We ran BLYP+D3 on neutral antisite bismuth on the selenium sublattice (next to 3 Bi and 3 Sb) in BiSb3Se3Te3 (space group Cm) (30-atom cell) (remark: doubtful) and found that its net spin magnetic moment per cell is 0.465 μB and its maximum local spin moment is 0.089 μB.
We ran DFT (PBEsol) on a (0 0 1) slab of NaCl-type CeTe (6.2 Å film) and found that its avg. NN distance rNN is 3.131 Å, its geometric slab thickness excluding atomic radii is 3.725 Å and its shortest interatomic distance d_min is 3.131 Å.
We ran DFT (PBE) on K2WBr3Cl3 (space group Fmm2) and found that its mean nearest-neighbour (NN) separation for bromine is 2.549 Å.
We ran DFT (PBEsol) on a (1 0 0) slab of ordered Ta0.5Nb0.5P (space group Imm2) (8.3 Å film) and found that its avg. NN distance rNN is 2.461 Å, its geometric slab thickness excluding atomic radii is 6.630 Å and its shortest interatomic distance d_min is 2.378 Å.
We ran SCAN on a (11-20) slab of In2AlP2As (space group P3m1) (6.1 Å film) and found that its ionisation energy is 5.5 eV.
We ran DFT (PBEsol) on Si3Ge2C3 (space group Fmm2) and found that its calculated band gap Eg is 0.4 eV.
When the (100) surface of MoP2 (space group C2/m) (11.1 Å film) is calculated with DFT (PBE), the DOS within ~0.2 eV of EF is 0.399 states/eV per atom.
We ran MS2 on the (001) surface of BaSn (space group Cmcm) (14.2 Å film) (remark: doubtful) and found that its DOS within ~0.2 eV of EF is 0.414 states/eV per atom.
When a neutral W vacancy in NbWCN (space group Pmm2) (32-atom cell) is calculated with DFT (PBE), the average outward relaxation of the first-neighbor shell around the defect is 0.122 Å and the maximum host-atom displacement Δr_max is 0.146 Å.
When a (1 1 1) slab of Si (15.7 Å film, hydrogen-capped) is calculated with PW91, the ionisation energy is 4.8 eV.
When a neutral sulfur-site vacancy (site 2 of 3) in Na6S5O (space group P31m) (36-atom cell, from the pure elements) is calculated with DFT (r2SCAN), the E_form is 0.5 eV.
We ran DFT (PBE) on the (001) surface of ZrTiO4 (space group I41/a) (7.8 Å film) and found that its electron affinity χ is 4.3 eV.